Computed values

| Crystal | Symmetry | System | Functional | Remark | Result |
|---|---|---|---|---|---|
| Ra2MgSb2 | Ibam, orthorhombic | neutral interstitial Sb, 30-atom cell | r²SCAN | - | computed HOMO-LUMO gap 0.000 eV |
| Rb2CdSn | Cmcm, orthorhombic | neutral missing Cd atom, 32-atom cell | r²SCAN | - | computed HOMO-LUMO gap 0.000 eV |
| InGa6As4Sb3 | P1, triclinic | neutral missing As atom (site 4 of 4), 28-atom cell | mBEEF | - | computed HOMO-LUMO gap 0.000 eV |
| CsCaHF2 | P4/mmm, tetragonal | Bi incorporated on the Ca sublattice, 1 in 6 | HSE06 | - | computed HOMO-LUMO gap 1.696 eV; total spin moment ms of the cell 1 μ_B; largest local magnetic moment (spin contribution) 0.191 μ_B |
| SiSe2 | P21/c | Nb substituting for Si (site 2 of 2), 1 in 8 | LDA | - | computed HOMO-LUMO gap 0.128 eV |
| ordered Cd0.5Hg0.5Se | P3m1, trigonal | neutral missing Hg atom (site 2 of 3), 36-atom cell | r²SCAN | - | computed HOMO-LUMO gap 0.000 eV; computed width of the largest electronic gap close to EF 0.229 eV |
| ZnP2 | Pna21, orthorhombic | Sn incorporated on the P sublattice (site 1 of 2), 1 in 16 | HSE06 | - | computed HOMO-LUMO gap 0.000 eV |
| ZnSnSb2 | I-42d, tetragonal | Mn incorporated on the Sn sublattice, 25% Mn | HSE06 | doubtful: the moment doesn't fit the electron count, so bands are partly filled on this k-mesh | computed HOMO-LUMO gap 0.000 eV; total spin moment ms of the cell 4 μ_B; largest local magnetic moment (spin contribution) 4.291 μ_B |
| GaAl5P6 | P-4m2, tetragonal | neutral missing P atom (site 2 of 3), 48-atom cell | DD-r2SCANH | - | computed HOMO-LUMO gap 0.000 eV; largest local magnetic moment (spin contribution) 0.074 μ_B |
| K2Zn3O4 | C2/c, monoclinic | N incorporated on the O sublattice (site 1 of 2), 1 in 16 | HSE06 | - | computed HOMO-LUMO gap 1.961 eV; total spin moment ms of the cell 1 μ_B; largest local magnetic moment (spin contribution) 0.622 μ_B |
| K2CdN12 | C2/m, monoclinic | neutral missing N atom (site 4 of 6), 45-atom cell | DD-r2SCANH | - | computed HOMO-LUMO gap 3.327 eV; total spin moment ms of the cell 1 μ_B; largest local magnetic moment (spin contribution) 0.246 μ_B |
| Sr2As | I4/mmm | P substituting for As, 1 in 10 | PBEsol | - | computed HOMO-LUMO gap 0.000 eV |
| Ga4Al2P3Sb3 | P3m1, trigonal | Ge incorporated on the Ga sublattice (site 2 of 4), 1 in 12 | vdW-DF3-opt2 | - | computed HOMO-LUMO gap 0.000 eV |
| Sr2AlNbO6 | Fm-3m | In substituting for Nb, 1 in 4 | HSE06 | - | computed HOMO-LUMO gap 0.000 eV |
| In2Al9GeAs2Sb10 | Cm | far pair | PBEsol | - | computed HOMO-LUMO gap 0.000 eV |
| ε-MoO3 | - | Si incorporated on the O sublattice (site 3 of 3), 1 in 24 | r2SCAN50 | - | computed HOMO-LUMO gap 0.000 eV |